Within PET-OMAD-S (machine-learned potential), Al$_3$La$_4$ (R$\bar{3}$, no. 148) is found to have a lowest optical phonon at the zone centre (negative if imaginary) of -26.92 cm⁻¹.
CH$_3$BrClF (Pnma, no. 62) was studied in r2SCAN+D3(BJ), where its lowest optical phonon at the zone centre (negative if imaginary) equals 32.70 cm⁻¹.
O3-lithium chromium oxide (+0.8% uniaxial strain along [0001]) was studied in rigid-ion Morse (force field) (remark: not the ground state), where its lowest optical phonon at the zone centre (negative if imaginary) equals 250.6 cm⁻¹.
Within DFT-PBEsol, Fe$_3$UB$_2$ (P6/mmm, no. 191) (+4.5% biaxial strain in the (0001) plane, other dimensions held) is found to have a lowest optical phonon at the zone centre (negative if imaginary) of 67.56 cm⁻¹.
Cu$_2$Nb (I4/mmm, no. 139) was studied in SG4, where its lowest optical phonon at the zone centre (negative if imaginary) equals 158.8 cm⁻¹.
Within PET-OMat-S (machine-learned potential), Fe$_3$Mn (R$\bar{3}$m, no. 166) is found to have a lowest optical phonon at the zone centre (negative if imaginary) of 153.1 cm⁻¹.
Al$_2$CF$_2$ (R$\bar{3}$m, no. 166) was studied in SevenNet-l3i5+D3(BJ) (machine-learned potential) (remark: doubtful: it relaxed to a cell whose proportions differ from the given one's by over 8%), where its lowest optical phonon at the zone centre (negative if imaginary) equals 187.8 cm⁻¹.
tricalcium silicate (I4/mcm, no. 140) was studied in rigid-ion Morse (force field), where its lowest optical phonon at the zone centre (negative if imaginary) equals -56.22 cm⁻¹.
NiAu5In4 (C2/m) was studied in PET-OMat-S (machine-learned potential), where its lowest optical phonon at the zone centre (negative if imaginary) equals 32.80 cm⁻¹.
Li$_2$HSbS$_4$ (P1, no. 1) was studied in MACE-MPA-0 (machine-learned potential), where its lowest optical phonon at the zone centre (negative if imaginary) equals 91.72 cm⁻¹.
Within rVV10, C$_8$O$_4$Te$_2$ (Pnnm, no. 58) (+3% biaxial strain in the (001) plane) is found to have a lowest optical phonon at the zone centre (negative if imaginary) of 21.96 cm⁻¹.
Within DFT (LDA), Ga$_2$Ni$_3$IrRe$_2$ (P$\bar{4}$m2, no. 115) is found to have a lowest optical phonon at the zone centre (negative if imaginary) of 90.36 cm⁻¹.
Within DFT-PBEsol, NiV (I4$_1$/amd, no. 141) is found to have a lowest optical phonon at the zone centre (negative if imaginary) of 183.8 cm⁻¹.
TaGaSrSe$_5$ (C2/c, no. 15) was studied in MACE-MPA-0 (machine-learned potential), where its lowest optical phonon at the zone centre (negative if imaginary) equals -34.88 cm⁻¹.
Within PET-OMat-S (machine-learned potential), NiMnTa$_2$ (P4/mmm, no. 123) is found to have a lowest optical phonon at the zone centre (negative if imaginary) of 91.77 cm⁻¹.
Within DFT-PBEsol, Al$_5$NiRh$_4$ (P4/mmm, no. 123) is found to have a lowest optical phonon at the zone centre (negative if imaginary) of 81.29 cm⁻¹.